Task: estimate the r2SCAN result for Li2Tl2NpS4 [C2/m].
Answer: hole effective mass along [010] 1.9 m_e, hole effective mass at 9 degrees from the direction perpendicular to the ab plane 4.9 m_e and effective hole mass along a direction 9° from the a axis 9.9 m_e

Q: What does r2SCAN give for K2(H3PO4)(SeO4) [Pc]?
A: The hole effective mass at 15° from the normal to the bc plane is 3.3 m_e and the valence-band hole effective mass at an angle of 15° to c is 5.9 m_e.

Task: estimate the r²SCAN+U result for MgMnSi2O6 [C2/c].
Answer: effective hole mass along a direction 4° from the a axis 10 m_e, hole effective mass along [010] 14 m_e and hole effective mass at 4 degrees from the direction perpendicular to the ab plane 24 m_e

Q: What does r²SCAN+U give for BaLa3Cr3TiO12 [Pmmm]?
A: The hole effective mass along a is 2.8 m_e, the hole effective mass along [010] is 7.2 m_e and the hole mass parallel to the c-axis is 19 m_e.

Q: What does r²SCAN+rVV10 give for K2HfTeSe2 [Cmcm]?
A: The hole effective mass along [010] is 0.42 m_e, the hole mass parallel to the c-axis is 0.67 m_e and the hole effective mass along a is 4.4 m_e.

Q: What does r2SCAN give for AgCuIn2S4 [I-4]?
A: The hole effective mass mh* in the (001) plane is 1.2 m_e and the hole mass parallel to the c-axis is 0.86 m_e.

Task: estimate the r²SCAN+rVV10 result for Si2O3Cl2 [R-3].
Answer: hole effective mass mh* in the (001) plane 7.0 m_e and hole mass parallel to the c-axis 7.6 m_e

Q: What does r2SCAN give for monoclinic monopotassium phosphate [P21]?
A: The hole effective mass along [010] is 44 m_e.